| Compound | Space group | Functional | C–F nearest-neighbor distance [Å] | P–O nearest-neighbor distance [Å] | P–S nearest-neighbor distance [Å] |
|---|---|---|---|---|---|
| C2P4O4S4F4 | P2/c | r2SCAN+rVV10 | 1.35 | 1.62 | 1.87 |